(VxGa1−x)2O3 (x = 0.625) (C2/c, #15), random mixed crystal by r2SCAN+U → mixing energy 18.2 meV/atom, interaction parameter 0.194 eV per shared site, density 5.44 g/cm³, volume above Vegard's law 0.5 %
Y3Ga0.5Al0.5C (Pm-3m), random alloy by r²SCAN → mixing energy -0.8 meV/atom, interaction parameter -0.015 eV per shared site, density 4.71 g/cm³, volume above Vegard's law -0.1 %
(LuxHo1−x)2Ge2O7 (x = 0.75) (P41212, #92), random mixed crystal by r²SCAN → mixing energy 0.2 meV/atom, interaction parameter 0.006 eV per shared site, density 7.18 g/cm³, volume above Vegard's law 0.0 %
(MgxNi1−x)2Si (x = 0.9285) (Fm-3m, #225), random mixed crystal by r²SCAN → mixing energy 74.6 meV/atom, interaction parameter 1.688 eV per shared site, net spin moment 0.00 μB/atom, density 2.20 g/cm³, volume above Vegard's law 0.4 %
(SbxRh1−x)2Se3 (x = 0.875) (P1, #1), random mixed crystal by r2SCAN+rVV10 (remark: The cell didn't keep the structure that is given, since its atoms moved up to 1.3 Å from their sites, so its values are those of a distorted form) → mixing energy 4.9 meV/atom, interaction parameter 0.112 eV per shared site, density 5.79 g/cm³, volume above Vegard's law 1.7 %
Sc5Si2.25Ga0.75 (P63/mcm, #193), random mixed crystal by r²SCAN → mixing energy -3.2 meV/atom, interaction parameter -0.046 eV per shared site, density 3.53 g/cm³, volume above Vegard's law 0.0 %
Ti3Ga0.25Ge0.75C2 (P63/mmc), random alloy by r²SCAN → mixing energy -6.6 meV/atom, interaction parameter -0.212 eV per shared site, density 5.38 g/cm³, volume above Vegard's law -0.1 %
BaxSr1−xCu2O2 (x = 0.75) (I41/amd, #141), random mixed crystal by r²SCAN → mixing energy 2.2 meV/atom, interaction parameter 0.059 eV per shared site, density 5.90 g/cm³, volume above Vegard's law 0.1 %